DFT results

We ran r2SCANh on lead metasilicate (PbSiO3) [Pm-3m] and found that its high-frequency dielectric constant is 5.23, its lowest zone-center optical phonon frequency is 123 1/cm and its highest Γ-point phonon frequency including LO–TO splitting is 683 1/cm.
When Mo3Si4 [I4/mmm] is calculated with PBEsol, the bulk modulus is 229 GPa.
We ran r2SCAN+rVV10 on H4 I5 In4 N1 [Cmm2] and found that its bulk modulus is 16 GPa.
When 4Hb-TaS2 [P63/mmc] is calculated with rev-vdW-DF2, the mass per unit volume is 7.15 g cm⁻³, the ΔE vs. competing phases is -6 meV/atom and the density of states at the Fermi level is 0.53 per eV per atom. In experiments on TaS2 (phase not stated), the density is 6.86 g/cm³.
When O4 Pt3 Sr1 [Pm-3n] is calculated with r2SCAN, with independent particles, the imaginary refractive index k of the film at 365 nm is 1.69 and the film n at 365 nm is 2.44.
When Bi2 Pb5 Te8 [C2/m] is calculated with r2SCAN+rVV10, the mass per unit volume is 7.88 g cm⁻³, the ΔE vs. competing phases is 59 meV/atom and the cohesive energy Ec is 3.07 eV/atom.
When K2ZnMo2O8 [P-4] is calculated with r2SCAN+rVV10, the formation energy per atom is -2.1 eV/atom.
We ran r2SCANh on Cs3 Ge3 Hf3 O16 Sb1 [R3m] and found that its calculated direct band gap is 5.23 eV, its mass per unit volume is 4.65 g cm⁻³ and its ΔE vs. competing phases is 6 meV/atom.
We ran HSE06 on Ca6 Cl1 N1 Sn2 [Fm-3m] and found that its calculated E_gap is 0.5 eV.
When Al1 Nb3 O8 [P-4m2] is calculated with r2SCAN (remark: the magnetic order is undecided), the net magnetic moment μ is 0.1 Bohr magnetons per atom.
We ran r2SCAN on NaSc2O3 [P-3m1] and found that its shear modulus μ is 87 GPa and its E is 213 GPa.
When Ca3Cu2Zn2Sb4 [P-3m1] is calculated with HSE06, the calculated direct band gap is 0.20 eV.
We ran HSE06 on beryllium silicon nitride (BeSiN2) [P-4m2] (temperature: 300) and found that its largest principal value of the lattice thermal conductivity tensor at 300 K (HSE06, phonon BTE) is 335.15 W/(m·K), its mean lattice contribution to the thermal conductivity at 300 K with all elements monoisotopic (Boltzmann equation, HSE06) is 307.71 W/(m·K), its relative weight of the four-phonon channel in the scattering of phonons that carry heat, from HSE06-based Boltzmann transport at 300 K is 2.0 %, its Λ50 at 300 K (phonon BTE, HSE06) is 166.7 nm, its lattice thermal conductivity κa at 300 K (Boltzmann transport, HSE06 hybrid functional) is 335.15 W/(m·K) and its lattice thermal conductivity along the b axis at 300 K from the Boltzmann transport equation with HSE06 is 335.15 W/(m·K).
We ran r2SCAN+rVV10 on Bi2 La1 [I4/mmm] and found that its formation energy per atom is -0.7 eV/atom.
When As2 La5 O6 P2 Ru4 [I4/mmm] is calculated with r2SCAN, the formation energy per atom is -2.4 eV/atom.
When the (11-24) surface plane of As2 Mo1 Ta1 [P-6m2] is calculated with r2SCAN, the E_surf is 1.8 J m⁻².
We ran r2SCAN on Bi1 F1 La2 O1 [I-4m2] and found that its formation energy per atom is -3.0 eV/atom.
We ran r2SCAN on Be2 Ni2 P1 [P3m1] and found that its shear modulus μ is 71 GPa and its E is 187 GPa.
We ran r2SCAN on Na2ZnSn5 [Cc] and found that its formation energy per atom is -0.2 eV/atom.
We ran r2SCAN on Pt3 Rb4 S5 [R3c] and found that its shear modulus μ is 7 GPa and its E is 20 GPa.
We ran r2SCAN on Mg6 Mn1 S8 [Fm-3m] and found that its net magnetic moment μ is 0.0 Bohr magnetons per atom.
We ran r2SCAN on the (10-17) surface of Th3PoO8 [R-3m] and found that its E_surf is 1.1 J m⁻².
We ran r2SCAN, with independent particles on As1 Bi4 Si23 W12 [P4/nmm] (gap: HSE06, wavelength: 365, period: 100, width: 30, height: 100) and found that its film n at 365 nm is 3.87 and its imaginary refractive index k of the film at 365 nm is 2.38.
We ran Meep, on r2SCAN on Y3CuH4 [P4/mmm] (gap: HSE06) and found that its mask's best-focus shift between two pitches is 8.1 nm and its dense-line contrast of the mask is 96.4 %.